r2SCAN meta-GGA gives TiMo4Al (space group C2/m) an average QTAIM atomic volume of Ti of 10.3 Å³, an average QTAIM atomic volume of Mo of 18.0 Å³ and an average QTAIM atomic volume of Al of 11.3 Å³.
r2SCAN meta-GGA gives orthorhombic Ta5GaAlSn (space group Fmmm) an average QTAIM atomic volume of Ta of 17.5 Å³, an average QTAIM atomic volume of Ga of 17.0 Å³, an average QTAIM atomic volume of Al of 13.5 Å³ and an average QTAIM atomic volume of Sn of 21.5 Å³.
r2SCAN meta-GGA predicts that orthorhombic ZrTi2O (space group Cmmm) has an average QTAIM atomic volume of Zr of 17.3 Å³, an average QTAIM atomic volume of Ti of 15.9 Å³ and an average QTAIM atomic volume of O of 10.2 Å³.
r2SCAN meta-GGA predicts that D022-TiGa3 has an average QTAIM atomic volume of Ti of 11.1 Å³ and an average QTAIM atomic volume of Ga of 16.9 Å³.
r2SCAN+rVV10 gives trigonal AgInZrBr6 (space group P-31c) an average QTAIM atomic volume of Ag of 20.2 Å³, an average QTAIM atomic volume of In of 30.2 Å³, an average QTAIM atomic volume of Zr of 12.9 Å³ and an average QTAIM atomic volume of Br of 37.7 Å³.
r2SCAN+rVV10 predicts that monoclinic Ta2MoS6 (space group C2/m) has an average QTAIM atomic volume of Ta of 11.7 Å³, an average QTAIM atomic volume of Mo of 13.2 Å³ and an average QTAIM atomic volume of S of 23.3 Å³.
r2SCAN meta-GGA predicts that C14 Laves phase Li2Ca has an average QTAIM atomic volume of Li of 4.9 Å³ and an average QTAIM atomic volume of Ca of 55.2 Å³.
r2SCAN meta-GGA gives cubic Y2CuZn (space group Fm-3m) an average QTAIM atomic volume of Y of 17.1 Å³, an average QTAIM atomic volume of Cu of 25.9 Å³ and an average QTAIM atomic volume of Zn of 26.8 Å³.
r2SCAN meta-GGA predicts that Hf2Zn2In (space group Cmmm) has an average QTAIM atomic volume of Hf of 16.9 Å³, an average QTAIM atomic volume of Zn of 17.0 Å³ and an average QTAIM atomic volume of In of 23.9 Å³.
r2SCAN meta-GGA gives BaTaF7 (space group P21/c) an average QTAIM atomic volume of Ba of 24.5 Å³, an average QTAIM atomic volume of Ta of 8.7 Å³ and an average QTAIM atomic volume of F of 16.4 Å³.
r2SCAN meta-GGA gives tetragonal sodium tetrachloropalladate(II) (space group P4/ncc) an average QTAIM atomic volume of Na of 9.5 Å³, an average QTAIM atomic volume of Pd of 19.6 Å³ and an average QTAIM atomic volume of Cl of 31.5 Å³.
r2SCAN meta-GGA gives orthorhombic Ca3Ag8Zn3 (space group Immm) an average QTAIM atomic volume of Ca of 14.8 Å³, an average QTAIM atomic volume of Ag of 23.8 Å³ and an average QTAIM atomic volume of Zn of 17.8 Å³.
r2SCAN+rVV10 gives triclinic C12H22N10O8 (space group P-1) an average QTAIM atomic volume of C of 8.3 Å³, an average QTAIM atomic volume of H of 4.4 Å³, an average QTAIM atomic volume of O of 16.7 Å³ and an average QTAIM atomic volume of N of 10.7 Å³.
r2SCAN+rVV10 gives C8H6BrN (space group P-1) an average QTAIM atomic volume of C of 10.0 Å³, an average QTAIM atomic volume of H of 6.8 Å³, an average QTAIM atomic volume of N of 20.9 Å³ and an average QTAIM atomic volume of Br of 36.8 Å³.
r2SCAN meta-GGA gives orthorhombic FeRh2Pt5 (space group Fmmm) an average QTAIM atomic volume of Fe of 9.8 Å³, an average QTAIM atomic volume of Rh of 13.8 Å³ and an average QTAIM atomic volume of Pt of 16.1 Å³.
r2SCAN meta-GGA predicts that rhombohedral LaSc2 (space group R-3m) has an average QTAIM atomic volume of La of 35.0 Å³ and an average QTAIM atomic volume of Sc of 21.8 Å³.
r2SCAN+rVV10 predicts that monoclinic RbTlGe2Cl6 (space group C2/c) has an average QTAIM atomic volume of Rb of 26.5 Å³, an average QTAIM atomic volume of Tl of 34.6 Å³, an average QTAIM atomic volume of Ge of 23.9 Å³ and an average QTAIM atomic volume of Cl of 32.0 Å³.
r2SCAN meta-GGA gives Sc8Ge3Se4S (space group R-3m) an average QTAIM atomic volume of Sc of 11.4 Å³, an average QTAIM atomic volume of Ge of 30.0 Å³, an average QTAIM atomic volume of Se of 29.8 Å³ and an average QTAIM atomic volume of S of 26.6 Å³.
r2SCAN meta-GGA predicts that tetragonal MgCoSn4 (space group I4/mcm) has an average QTAIM atomic volume of Mg of 6.5 Å³, an average QTAIM atomic volume of Co of 16.1 Å³ and an average QTAIM atomic volume of Sn of 26.9 Å³.
r2SCAN meta-GGA gives monoclinic ScPt2Sn2 (space group P21/m) an average QTAIM atomic volume of Sc of 10.9 Å³, an average QTAIM atomic volume of Pt of 25.2 Å³ and an average QTAIM atomic volume of Sn of 21.0 Å³.
r2SCAN meta-GGA predicts that monoclinic Dy2Co3Ge5 (space group C2/c) has an average QTAIM atomic volume of Dy of 15.8 Å³, an average QTAIM atomic volume of Co of 13.7 Å³ and an average QTAIM atomic volume of Ge of 17.4 Å³.
r2SCAN+rVV10 predicts that trigonal KGaBiH (space group P3m1) has an average QTAIM atomic volume of K of 21.9 Å³, an average QTAIM atomic volume of Ga of 21.2 Å³, an average QTAIM atomic volume of Bi of 46.0 Å³ and an average QTAIM atomic volume of H of 11.8 Å³.
r2SCAN+U+rVV10 predicts that K2MnCrCl6 (space group I4/m) has an average QTAIM atomic volume of K of 21.4 Å³, an average QTAIM atomic volume of Mn of 11.1 Å³, an average QTAIM atomic volume of Cr of 11.6 Å³ and an average QTAIM atomic volume of Cl of 29.6 Å³.
r2SCAN meta-GGA predicts that LaCo2Si (space group Cmcm) has an average QTAIM atomic volume of La of 20.6 Å³, an average QTAIM atomic volume of Co of 16.0 Å³ and an average QTAIM atomic volume of Si of 15.8 Å³.
r2SCAN+rVV10 gives Ca2SbBr (space group C2/c) an average QTAIM atomic volume of Ca of 15.4 Å³, an average QTAIM atomic volume of Sb of 52.4 Å³ and an average QTAIM atomic volume of Br of 40.9 Å³.
r2SCAN meta-GGA predicts that hexagonal Hf7Pt3 (space group P63mc) has an average QTAIM atomic volume of Hf of 17.4 Å³ and an average QTAIM atomic volume of Pt of 29.5 Å³.
r2SCAN meta-GGA gives monoclinic Be3(PO4)2·2H2O (space group C2/c) an average QTAIM atomic volume of Be of 1.4 Å³, an average QTAIM atomic volume of H of 1.9 Å³, an average QTAIM atomic volume of P of 2.7 Å³ and an average QTAIM atomic volume of O of 15.6 Å³.
r2SCAN+rVV10 gives tetragonal Ba8As5S (space group I-4) an average QTAIM atomic volume of Ba of 28.8 Å³, an average QTAIM atomic volume of As of 42.5 Å³ and an average QTAIM atomic volume of S of 36.8 Å³.
r2SCAN+U gives orthorhombic Ba7Mn8V2O10F23 (space group Cmmm) an average QTAIM atomic volume of Ba of 23.1 Å³, an average QTAIM atomic volume of Mn of 9.1 Å³, an average QTAIM atomic volume of V of 7.5 Å³, an average QTAIM atomic volume of O of 15.2 Å³ and an average QTAIM atomic volume of F of 14.2 Å³.
r2SCAN meta-GGA predicts that orthorhombic SrLuCuSe3 (space group Cmcm) has an average QTAIM atomic volume of Sr of 19.3 Å³, an average QTAIM atomic volume of Lu of 14.2 Å³, an average QTAIM atomic volume of Cu of 14.2 Å³ and an average QTAIM atomic volume of Se of 31.6 Å³.
r2SCAN meta-GGA predicts that BaMgZn2Al (space group I-4m2) has an average QTAIM atomic volume of Ba of 27.9 Å³, an average QTAIM atomic volume of Mg of 9.0 Å³, an average QTAIM atomic volume of Zn of 29.3 Å³ and an average QTAIM atomic volume of Al of 23.8 Å³.
r2SCAN meta-GGA predicts that Sc3NbCo4 (space group I4/mmm) has an average QTAIM atomic volume of Sc of 10.5 Å³, an average QTAIM atomic volume of Nb of 15.5 Å³ and an average QTAIM atomic volume of Co of 18.7 Å³.